{"compound": "a-HfO2 (6.7 OH/nm²)", "system": "reaction C2H6ClOSi* + H* → C2H7ClOSi at a full inhibitor layer of dichlorodimethylsilane (bound by SiMe2Cl2 + H* → SiC2H6Cl* + HCl; 3.3 per nm²), 1.19 nm² cell", "method": "r²SCAN+rVV10", "remark": "this method missed its lab check on layers' densities and losses; one patch of a glass that a learned potential made", "reaction energy with products adsorbed [eV]": 0.63, "reaction energy with products at infinite separation [eV]": 1.57, "desorption energy of the gaseous by-product [eV]": 0.93}